a-InGaZnO (In:Ga:Zn = 2:1:1), O atom (bonded to 1 In, 2 Ga and 1 Zn at 1.91 to 2.31 Å), defect-free, quenched sample 1 / r²SCAN with semicore states (remark: such values missed their lab check; a learned potential made the glass) / quadrupole coupling C_Q of ¹⁷O 2.61 MHz
amorphous InGaZnO4 with a low mass density of 5.24 g cm⁻³, O atom (neighbours Ga at 1.87 Å (which has 4 O), Ga at 1.88 Å (4 O), Zn at 1.99 Å (4 O); 3.12 Å from the defect) at interstitial H (charge -1; as H on metal; nearest metals Ga at 1.5 Å, Zn at 2.7 Å, Ga at 2.8 Å, Ga at 3.0 Å and In at 3.0 Å) / LAK on r²SCAN geometries (remark: such values missed their lab check; a learned potential made the glass; usually not the lowest form at this charge) / quadrupole coupling C_Q of ¹⁷O 4.10 MHz / field-gradient asymmetry η 0.61